First-principles data

[DFT (r2SCAN)] sodium hafnium tantalum nitride NaHf2TaN4 [R-3m, No. 166], (01-18) face: E_surf = 1.25 J/m²
[DFT (r2SCAN)] WSnNaRb4O3F9 [R3m, No. 160], (0001) face (remark: may be polar): E_surf = 0.42 J/m²
[DFT (r2SCAN)] intermetallic Nb2Ni5Cu [Pmm2, No. 25], (010) face, no spin: E_surf = 2.68 J/m²
[DFT (r2SCAN)] intermetallic Ba3Pt7Ag8 [P-62m, No. 189], (21-30) face: E_surf = 1.15 J/m²
[DFT (LDA)] intermetallic La5Sc [Cmcm, No. 63], (031) face: E_surf = 0.96 J/m²
[DFT (r2SCAN)] MgZnSnO4 [I-42d], (001) surface: E_surf = 1.35 J/m²
[r²SCAN+rVV10] intermetallic Mg2In3 [Cmmm, No. 65], (150) face: E_surf = 0.65 J/m²
[r²SCAN+U+rVV10] WB2O6 [P2_12_12, No. 18], (010) face: E_surf = 0.59 J/m²
[DFT (r2SCAN)] rubidium zinc phosphide RbZnP [P6_3/mmc, No. 194], (11-22) face: E_surf = 0.45 J/m²
[DFT (r2SCAN)] intermetallic Y7Ga16Bi [P6/mmm, No. 191], (0001) face: E_surf = 1.25 J/m²
[r²SCAN+rVV10] Sc3Ta3Os8Sn2 [Pm-3m], (210) surface: E_surf = 3.11 J/m²
[DFT (r2SCAN)] scandium silicide Sc2Si3 [Cmcm, No. 63], (101) face: E_surf = 0.95 J/m²
[DFT (r2SCAN)] orthorhombic TiYO3, (120) face (remark: may be polar): E_surf = 1.53 J/m²
[DFT (r2SCAN)] CaAu2Ge2 [I4/mmm], (112) surface: E_surf = 0.70 J/m²
[DFT (r2SCAN)] aluminum vanadium oxide Al2VO4 [Imma, No. 74], (001) face (remark: may be polar): E_surf = 1.75 J/m²
[r²SCAN+rVV10] CdMg4Na3OF11 [Pm, No. 6], (100) face: E_surf = 0.86 J/m²
[r²SCAN+rVV10] cesium thorium selenide Cs2Th2Se5 [Cmc2_1, No. 36], (010) face (remark: perhaps lowered by a distortion): E_surf = 0.47 J/m²
[DFT (r2SCAN)] HgAg4Ge2S7 [Cc, No. 9], (110) face: E_surf = 0.29 J/m²
[r²SCAN+rVV10] SnCdAg2Se2S2 [Pm, No. 6], (010) face: E_surf = 0.44 J/m²
[r²SCAN+rVV10] barium hafnium tin sulfide Ba2HfSnS6 [P2_1/c, No. 14], (100) face: E_surf = 0.59 J/m²
[DFT (r2SCAN)] intermetallic CaYPt [Pnma, No. 62], (001) face: E_surf = 0.78 J/m²
[r²SCAN+rVV10] GeTa4Te4 [Pbam], (010) surface: E_surf = 0.15 J/m²
[r²SCAN+rVV10] AlBeCdAgS4 [Pc, No. 7], (110) face: E_surf = 0.60 J/m²
[DFT (r2SCAN)] intermetallic V6TcRu [I4/mmm, No. 139], (112) face: E_surf = 3.26 J/m²
[DFT (r2SCAN)] Nb10ZnAl4 [P42/mnm], (221) surface: E_surf = 2.41 J/m²
[DFT (r2SCAN)] La2Al4O9 [Pbam], (201) surface: E_surf = 1.17 J/m²
[DFT (r2SCAN)] Ti2CrFeLa2Ba2O12 [Pm, No. 6], (012) face: E_surf = 1.21 J/m²
[DFT (r2SCAN)] Sb4OS3Br4 [P1], (10-1) surface: E_surf = 0.08 J/m²
[r²SCAN+rVV10] In3Te2Se [I4/mmm], (310) surface: E_surf = 0.36 J/m²
[r²SCAN+rVV10] Ga2GeTe [I-42d], (110) surface: E_surf = 0.72 J/m²
[DFT (r2SCAN)] titanium tantalum tungsten nitride Ti8TaW11N20 [Pm, No. 6], (10-2) face: E_surf = 2.83 J/m²
[DFT (r2SCAN)] potassium sodium rhodium fluoride KNa11Rh6F36 [R3, No. 146], (2-1-13) face (remark: may be polar): E_surf = 0.29 J/m²